Simulation summary

[r2SCAN+rVV10] freestanding (-111)-oriented monoclinic HfO₂ (P21/c) thin film with a thickness of 6 cation layers, bare slab, 1 Ca_Hf + 1 V_O per 44 Å² cell, Ca in the 2nd cation layer (remark: this method missed its lab check): segregation energy from the film's middle (negative if favorable) = -0.458 eV per Ca